At the r²SCAN+rVV10 level, BaB2Te2S6 (space group P-1) shows a hole effective mass along a direction 5° from [01−1] of 1.2 mₑ, a mh* (32° from a) of 1.8 mₑ and a hole effective mass along a direction 13° from [1−10] of 3.7 mₑ.
According to r2SCAN, SrS3O10 (space group P21/c) has a bulk modulus divided by modulus of rigidity of 1.71, a longitudinal sound velocity vL of 4.04 km/s, a speed of sound (transverse waves) of 2.32 km/s, an average sound velocity of 2.58 km/s, a Debye temp. of 309 K and a minimum lattice thermal conductivity of 0.79 W/mK.
According to r²SCAN+U, TlNpWO6 (space group Cm) has a spin splitting between the valence band edges of 0.93 eV and a width of the fully spin-polarized energy window above the CBM of 0.60 eV.
At the r²SCAN+rVV10 level, Cs4PbU3S12 (space group Im-3m) shows an electric field gradient Vzz at Cs of 2.48 ×10²¹ V/m², a Cs quadrupolar asymmetry parameter ηQ of 0.00, a size of the Cs NMR quadrupolar coupling CQ of 0.206 MHz, a highest pure quadrupole resonance frequency of cesium of 0.044 MHz and an electric field gradient Vzz at Pb of 0.00 ×10²¹ V/m².
At the r²SCAN+rVV10 level, CsTl2HgBr6 (space group Cm) shows a DOS at the Fermi level (SOC included) of 0.17 per eV per atom.
According to r²SCAN+U+rVV10, Mn2I3Cl (space group C2/m) has a shortest Mn–Cl distance of 2.57 Å and a shortest Mn–I distance of 2.84 Å.
At the r2SCAN level, Ta6W5Mo (space group Immm) shows an E_form of -0.12 eV/atom.
According to r2SCAN, AgVOF4 (space group P21/c) has a stiffness coefficient c11 of 46.7 GPa, a stiffness coefficient c12 of 24.8 GPa, a stiffness coefficient c13 of 15.6 GPa, a stiffness coefficient c22 of 45.8 GPa, a stiffness coefficient c23 of 19.4 GPa and a stiffness coefficient c33 of 43.7 GPa.